When conversion of one MoCl₄(g) with 4 SiH(CH₃)₃(g) to Mo(s), releasing 4 SiCl(CH₃)₃(g) and 2 H₂(g) is calculated with optB88-vdW//rev-vdW-DF2 (remark: this method missed its lab check, putting depositions too far uphill), the electronic reaction energy is -3.42 eV, the reaction free energy with each gas at 1 bar (200 °C) is -3.72 eV, the reaction free energy with each gas at 1 bar (300 °C) is -3.77 eV and the reaction free energy with each gas at 1 bar (400 °C) is -3.83 eV. When the reaction 1/2 [RuCl2(CO)3]2(g) + SiH4(g) → Ru(s) + SiCl2(g) + 3 CO(g) + 2 H2(g) is calculated with optB88-vdW//rev-vdW-DF2 (remark: this method missed its lab check, putting depositions too far uphill), the electronic reaction energy is 3.02 eV, the reaction free energy with each gas at 1 bar (200 °C) is -0.35 eV, the reaction free energy with each gas at 1 bar (300 °C) is -0.98 eV and the reaction free energy with each gas at 1 bar (400 °C) is -1.61 eV.